compound  symmetry  system  method  remark  result
ferroelectric orthorhombic HfO2  -  F-H pair (F_O–H_i), charge -1, spin 1/2, on the O site with 3 Hf at a mean 2.10 Å, about C1 symmetry, nucleus: Hf with 1 H at 1.98 Å, 6 O at 2.07 to 2.58 Å and 1 F at 2.54 Å, with the most spin  r²SCAN on HSE06 geometries  hardly checked against measurements for such a metal; this charge is never the stable one; the electron may be partly the host's own; the orbital term is left out, and may be large; the isotropic part lacks core polarization  isotropic component of the ¹⁷⁷Hf hyperfine tensor 36.4 MHz; ¹⁷⁷Hf anisotropic hyperfine parameter b (A∥ = a + 2b) 4.67 MHz
otherwise H-covered diamond(111)  -  reaction H(g) + F* → HF(g) (abstraction by a radical) at a surface C atom, a neighbouring C bears H, 0.88 nm² cell  ωB97M-V//r²SCAN+rVV10 with a CCSD(T) cluster correction  r2SCAN+rVV10 missed its lab check on barriers  transition-state energy relative to the adsorbed state 1.13 eV; apparent activation energy (TS relative to the separated reactants) 1.11 eV; reverse barrier from the adsorbed products 1.95 eV; ΔE‡_overall, largest rise from any state to a subsequent one, desorption step included 1.13 eV
t-PbZr0.5Ti0.5O3(001) (space group P4mm) between Co-terminated CoAl(001) electrodes in short circuit  -  16 cation planes thick, ending in (Zr,Ti)O2 below and PbO above, ordered alloy, CsCl-type CoAl strained to fit the film, abrupt single-domain model, polarized away from the top interface, planes counted from the interface that the polarization points away from  r²SCAN+rVV10  not checked against measurements  average cation charge from Bader analysis in cation layer 1 1.31 e; average cation charge from Bader analysis in cation layer 2 2.46 e; average cation charge from Bader analysis in cation layer 3 1.40 e; average cation charge from Bader analysis in cation layer 4 2.46 e; average cation charge from Bader analysis in cation layer 5 1.40 e; average cation charge from Bader analysis in cation layer 6 2.46 e
wurtzite AlN  P63mc  Cr on Al's site, net spin 4 μB at charge -1 and 5 μB at charge -2  HISS  this method missed its lab check  (-1/-2) thermodynamic transition level above the valence band edge 5.71 eV; (-1/-2) thermodynamic transition level below the conduction band edge 0.91 eV
additional S atom in a-Ti35Al15N50  -  in one cell, at the highest saddle of the easiest endless path, with nearby atoms Al 2.25, Al 2.33, Ti 2.34, Ti 2.58, Ti 2.79 Å away, without zero-point energy  PBEsol on rescaled r²SCAN geometries  not checked against measurements; the glass itself settled at a site, which makes this unsure; a site's energy may be too low, if the glass itself settled; a most stable site has a host atom moved to another place, and a lower one may have been missed; one hop may have a higher saddle; for H in metallic glasses such barriers are mostly above the measured ones; a learned potential made the glass  activation energy for diffusion 3.92 eV
orthorhombic NiSi  Pnma  Pt_Ni-H_i pair, MnP-type structure, 96-site supercell, separation 3.38 Å, 1 shared host neighbour, H with 3 Ni and 2 Si neighbours  RPBE on rescaled r²SCAN geometries  not checked against measurements  pair binding energy (positive when binding is favorable) 0.025 eV
zinc-blende GaP  F-43m  Ga-site Pt (Pt_Ga), charge +1, spin 1, about Cs symmetry, nucleus: Pt with 4 P at 2.31 to 2.34 Å, part of the defect and with the most spin  DD-PBE0 on HSE06 geometries  the ground state is unsure  spin density integrated over the atom's Voronoi cell 0.558 electrons
gas-phase ligand exchange NbH3Cp2 + Zn(C2H5)2 → NbH2(C2H5)Cp2 + ZnH(C2H5)  -  -  ωB97X-D3(BJ)  -  activation entropy ΔS‡ at 298 K and 1 bar for the singlet pathway from isolated reactants -176.9 J/(mol K); ΔZPE‡ (singlet, relative to separated reactants) 2.5 kJ/mol
clean C54-TiSi2(001)  -  C atom (bonded to 2 H and O, and to Si of the surface) of intact adsorbed HCHO, coverage 0.64 × 10¹⁴ cm⁻²  PBEsol ΔSCF on r²SCAN+rVV10 geometries  its lab check passed, but had no case like this; the thin slab distorts; the surface is metastable, as it has a lower form  C 1s BE (vs. EF, one-point calibration to experiment) 285.65 eV
amorphous In-Ga-Zn-O (In:Ga:Zn = 1:3:6)  -  Ga atom (bonded to 4 O at 1.81 to 1.92 Å), quenched structure 5, no defects  HSE06 on r²SCAN geometries  such values missed their lab check; a learned potential made the glass  gallium-71 quadrupolar coupling C_Q -20.4 MHz
monoclinic ZrO2  P21/c  La-Ti pair (La_Zr–Ti_Zr), 0 charge state, S = 1/2, symmetry close to C1  DD-PBE0 on HSE06 geometries  a lower, rearranged state exists  net spin magnetization summed over all La sites 0.01 electrons; net spin magnetization summed over all O sites 1.03 electrons; net spin magnetization summed over all Ti sites -0.01 electrons; net spin magnetization summed over all Zr sites -0.03 electrons
clean InN(0001)-2×2 with In adatoms  -  reaction NH3(g) → NH2* + H* (dissociative adsorption; NH2 goes to the In rest atom and H to the In adatom) at an adatom and the nearest rest atom (bare In and bare In), 1.30 nm² cell  transition-state theory on rev-vdW-DF2//r²SCAN+rVV10  r2SCAN+rVV10 missed its lab check on barriers; the path was followed in a higher electronic state  log₁₀ of the first-order rate constant for reaction from the adsorbed state, in s⁻¹, at 400 °C 3.2; log₁₀ of the first-order rate constant for reaction from the adsorbed state, in s⁻¹, at 550 °C 4.9; log₁₀ of the first-order rate constant for reaction from the adsorbed state, in s⁻¹, at 700 °C 6.1
hydroxylated α-Al2O3(0001) slab carrying 15.3 bridging OH groups per square nanometer of surface  -  O atom (in C4FeO4; bonded to C; 2.7 Å above the adsorbate-free surface's top heavy atom; one of 2 alike) of the adsorbed product of the step Fe(CO)5 → Fe(CO)4* + CO, coverage 0.73 × 10¹⁴ cm⁻²  PBEsol ΔSCF on r²SCAN+rVV10 geometries  its lab check passed, but had no case like this; the product may have lower forms; less sure, as electrons probably drifted into a level that the hole pulls down  O 1s BE (vs. E_vac of the adsorbate-free surface, one-point calibration to experiment) 537.90 eV; O 1s relative binding energy (substrate line set to zero) 3.56 eV
Nb2N  P-31m  Mn migration by the vacancy mechanism, on Nb's site, paired with a vacancy of Nb  RPBE on r²SCAN geometries  -  magnetic moment of Mn at the transition state 1.94 μB
β-ZrF4(100) slab with one ZrF4 unit added  -  ligand transfer F* + Sn(acac)2 → acac* + SnF(acac), which hands acac to the added Zr atom (originally bonded to 6 F), cell area 1.54 nm²  HSE06-D3(BJ)//r²SCAN+rVV10  not checked against measurements  ΔE (separated reactants → separated products, most stable surface structure found) -1.13 eV
tetragonal MoSi2(110) ∥ wurtzite AlN(000-1) (N-terminated) coincidence interface with Cu on an Mo site  -  0.71 nm² of interface per solute atom, surface cell ratio 4:9, relative rotation 0.1°, residual AlN strain -2.8% / -3.1%  RPBE  not checked against measurements; an idealized interface, with no sites tried inside the AlN  solute binding energy at the most stable site relative to a substitutional site in bulk MoSi2, negative if bound -2.10 eV
CHCCHCHO adsorbate on Rh(100)  -  -  rev-vdW-DF2  -  sum of net atomic Bader charges over the adsorbate -0.75 e; ΔΦ_ads at an area of 1.16 nm² per adsorbate -0.50 eV; highest adsorbate normal-mode frequency (harmonic approximation) 3050 cm-1
amorphous indium gallium oxide with an atomic In:Ga ratio of 1:1  -  In atom (bonded to 5 O; 3.35 Å from the defect) at an O vacancy (charge +2; the missing O was bonded to 1 In and 2 Ga; nearest metals In at 2.4 Å, Ga at 2.9 Å, In at 3.3 Å, Ga at 3.4 Å and Ga at 3.5 Å)  HSE06 on r²SCAN geometries  such values missed their lab check, which had only other elements; a learned potential made the glass; includes a lasting rearrangement of the glass  quadrupole coupling constant C_Q of ¹¹⁵In 214 MHz
amorphous In-Ga-Zn-O (In:Ga:Zn = 1:4:1)  -  O atom (bonded to 2 In and 1 Ga; 3.45 Å from the defect) at an O vacancy (charge +2; the missing O was bonded to 3 Ga; nearest metals Ga at 1.7 Å, Ga at 2.3 Å, Ga at 2.3 Å, Ga at 3.4 Å and Ga at 3.6 Å)  r2SCAN  such values missed their lab check; a learned potential made the glass; the sign means little, as η is near 1  C_Q(¹⁷O) 4.48 MHz; electric-field-gradient (EFG) asymmetry η 0.93
amorphous indium zinc oxide with an atomic In:Zn ratio of 5:1  -  O atom (bonded to 4 In; 3.03 Å from the defect) at an O vacancy holding one H (charge +1; as H on metal; the missing O was bonded to 3 In; nearest metals In at 2.0 Å, In at 2.3 Å, In at 2.3 Å, Zn at 3.0 Å and In at 3.4 Å)  r2SCAN  such values missed their lab check; a learned potential made the glass  C_Q(¹⁷O) -2.11 MHz; electric-field-gradient (EFG) asymmetry η 0.46
reaction AlH3(N(CH3)3)* → AlH3* + N(CH3)3* on Al-terminated θ-CuAl2(001) precovered with 3.3 (Cp) per nm²  -  A = 1.83 nm²  rev-vdW-DF2  this method missed its lab check on clean surfaces' barriers; the barrier may be far too high, as the path may not begin at the reactant's lowest pose; the saddle has no imaginary mode on a rigid slab; the surface itself rearranges; the layer rearranges into a higher form than its reference, and a lower one may exist; the search may have missed a lower arrangement of the layer; the clean surface's cell may differ in width  coverage-induced shift of the transition-state energy from its clean-surface value, both relative to the gas phase 0.92 eV
reaction in water in which HF and H3O⁺ jointly split the Hf–N bond of a HfF3-NHHf(OH)3 cluster mimicking an oxidized hafnium nitride surface  -  3 extra explicit H2O, [preassociated etchant] = 1 M, via initial coordination of the entering group to the metal  r²SCAN-D4/SMD//B3LYP-D4  this method missed its lab check; includes the metal's uptake of water; the metal may hold too few waters; forms with a further bridge, which can be much lower, were left out  ΔG(separated reactants → reactant complex) at 25 °C -214.3 kJ/mol; ΔG of TS1 for Hf-F bond formation at 25 °C with respect to the separate reactants -186.3 kJ/mol; relative Gibbs energy ΔG of the intermediate (bond uncleaved, incoming non-water group bound to the metal, 25 °C, separated reactants as zero) -245.9 kJ/mol; ΔG_TS2 relative to the free reactants (Hf-N breaking, T = 25 °C) -200.1 kJ/mol; Gibbs energy ΔG of the post-reactive complex relative to the reactants at infinite separation (25 °C) -331.2 kJ/mol
cubic Y2O3  Ia-3  Si on Y's site next to a vacancy of O, charge -3, C1 symmetry  r2SCAN  -  bond length r(Si–O) in the defect centre 1.771 angstrom; total spin moment m_spin 0 μB
reaction Al(CH3CH(CH2)CH3)(Cp)* → Al(CH3CH(CH2)CH3)* + (Cp)* on Al-terminated Ni2Al3(10-11)  -  -  RPBE//rev-vdW-DF2  no saddle, as the path falls straight to the products  energy of the highest point on the proposed path relative to the adsorbed reactant 0.07 eV